Computed values

Task: estimate the DFT-r2SCAN result for trigonal Sr2Ge3O8 in P-3.
Answer: volume 14.4 Å³ per atom

Q: What does DFT-HSE06 give for rhombohedral YAgTe2 in R3m?
A: The volume is 32.3 Å³ per atom.